First-principles data

## Co at the Σ13 symmetric tilt grain boundary of fcc Cu with boundary plane (431) and tilt axis [-111], most compressed Cu substitutional site, solute coverage 1/0.98 nm⁻²
DFT (r2SCAN) results
remark: this method missed its lab check
segregation energy ΔE_seg from a bulk Cu substitutional site (negative if bound): 0.03 eV